crystal, space group, theory, result
Sr3Ag4Au4, Immm, r²SCAN, silver 4d occupation number per atom 9.9; occupied Ag 4d band center relative to the Fermi level -4.72 eV; gold 5d occupation number per atom 9.8; occupied Au 5d band center relative to the Fermi level -4.45 eV
ordered IrGa0.75Al0.25, P4/mmm, r²SCAN, iridium 5d occupation number per atom 8.1; occupied Ir 5d band center relative to the Fermi level -3.95 eV; gallium 4s occupation number per atom 1.0; occupied Ga 4s band center relative to the Fermi level -8.97 eV; gallium 4p occupation number per atom 2.2; occupied Ga 4p band center relative to the Fermi level -5.84 eV
Hg2Te2O7, C2/c, r²SCAN, mercury 5d occupation number per atom 9.8; band center ε_5d − E_VBM of occupied Hg states -4.92 eV; tellurium 5s occupation number per atom 1.1; band center ε_5s − E_VBM of occupied Te states -8.85 eV; tellurium 5p occupation number per atom 1.5; band center ε_5p − E_VBM of occupied Te states -5.02 eV
K3Fe2Cl8, P-1, r²SCAN+U+rVV10, potassium 3p occupation number per atom 6.0; occupied K 3p band center relative to the Fermi level -13.16 eV; iron 3d occupation number per atom 6.0; occupied Fe 3d band center relative to the Fermi level -5.62 eV; chlorine 3p occupation number per atom 5.7; occupied Cl 3p band center relative to the Fermi level -3.05 eV
MgTi4SnC2, P-6m2, r²SCAN, titanium 3d occupation number per atom 2.9; occupied Ti 3d band center relative to the Fermi level -2.24 eV; tin 5s occupation number per atom 1.4; occupied Sn 5s band center relative to the Fermi level -7.80 eV; tin 5p occupation number per atom 2.9; carbon 2p occupation number per atom 3.4
Ba3Zn2As4, C2/m, r²SCAN+rVV10, arsenic 4p occupation number per atom 4.6; occupied As 4p band center relative to the Fermi level -2.31 eV
AgTeSeCl, P21/c, r²SCAN+rVV10, silver 4d occupation number per atom 9.9; band center ε_4d − E_VBM of occupied Ag states -2.99 eV; tellurium 5s occupation number per atom 1.9; band center ε_5s − E_VBM of occupied Te states -10.95 eV; tellurium 5p occupation number per atom 3.7; band center ε_5p − E_VBM of occupied Te states -3.02 eV
calcium stannate, I4/mcm, r²SCAN, tin 5s occupation number per atom 0.6; band center ε_5s − E_VBM of occupied Sn states -6.41 eV; tin 5p occupation number per atom 0.9; band center ε_5p − E_VBM of occupied Sn states -3.58 eV; oxygen 2p occupation number per atom 5.2; band center ε_2p − E_VBM of occupied O states -1.66 eV
WNiRh, Imm2, r²SCAN, tungsten 5d occupation number per atom 4.9; occupied W 5d band center relative to the Fermi level -3.16 eV; nickel 3d occupation number per atom 8.8; occupied Ni 3d band center relative to the Fermi level -1.94 eV; rhodium 4d occupation number per atom 8.2; occupied Rh 4d band center relative to the Fermi level -3.26 eV
YRh2B2, Fddd, r²SCAN, yttrium 4d occupation number per atom 1.8; occupied Y 4d band center relative to the Fermi level -3.13 eV; rhodium 4d occupation number per atom 8.1; occupied Rh 4d band center relative to the Fermi level -3.97 eV; boron 2p occupation number per atom 2.4; occupied B 2p band center relative to the Fermi level -4.16 eV
CdIn2Te2Se2, P1, r²SCAN+rVV10, cadmium 4d occupation number per atom 10; band center ε_4d − E_VBM of occupied Cd states -8.20 eV; indium 5s occupation number per atom 1.1; band center ε_5s − E_VBM of occupied In states -5.85 eV; indium 5p occupation number per atom 1.7; tellurium 5s occupation number per atom 1.8
Ti4V2C3As3, C2/c, r²SCAN, arsenic 4s occupation number per atom 1.6; occupied As 4s band center relative to the Fermi level -11.38 eV; arsenic 4p occupation number per atom 3.7; occupied As 4p band center relative to the Fermi level -3.55 eV